First-principles data

compound; symmetry; case; method; result
SnAl6Ba2Te12; P4/n, tetragonal; -; DFT (r2SCAN); volume 35.2 Å³ per atom
AlGaN2; Pmn21, orthorhombic; wavelength: 248, thickness: 2000, diameter: 50, bias: 3, gap: HSE06, bands: semilocal; AMSET (on r2SCAN's bands); "mobility of electrons in the photodiode 889.4 cm²/(V s); mobility of holes in the photodiode 81.9 cm²/(V s)"
AlPt2; Fm-3m, cubic; -; DFT (r2SCAN); volume 16.1 Å³ per atom
TiVO3; R3c; (11-23) surface; r2SCAN+U; surface energy 1.57 J/m²
VCa3O4; I4/mmm, tetragonal; -; r2SCAN+U; "density 3.83 g/cm³; energy above competing phases 52 meV/atom"
Ni2FeMnB4; Imm2, orthorhombic; (1 1 0) facet; DFT (r2SCAN); surface energy 2.03 J/m²
Lu2Sn4O7; P21; -; r2SCAN with independent particles and HSE06's gap, at long wavelengths; "long-wave birefringence by independent particles 0.064; long-wave refractive index by independent particles 2.33"
Cu2LaO4; C2/c, monoclinic; start: HSE06; DFT (HSE06); band gap of the HSE06 run from which G0W0 starts 1.50 eV
Hf3CoRh2Bi3; Imm2; -; DFT (r2SCAN); bulk modulus 137 GPa
Fe6GaSi; R-3m; -; DFT (PBEsol); "phonon-limited resistivity at 300 K along the best direction 18.46 μΩ cm; mean spin polarisation of a current that phonons alone scatter 55 %; size of the mean spin polarisation of a current that phonons alone scatter 55 %; largest spin polarisation along any direction of a current that phonons alone scatter 67 %"
Fe8CrTa7Sb8; F-43m, cubic; (1 0 0) facet; DFT (r2SCAN); surface energy 2.14 J/m²
Ag5Ca; F-43m, cubic; -; phonons alone in r2SCAN, at 300 K; mean free path of electrons at 300 K in r2SCAN 11.2 nm